DFT (r2SCAN) run on AlSb [F-43m], Na on Al's site, charge -2 finished: sodium–antimony distance for the 4 closest antimony neighbors = 2.84 Å, Na–Sb bond-stretching force constant (4 nearest Sb neighbours) = 3.2 eV/Å²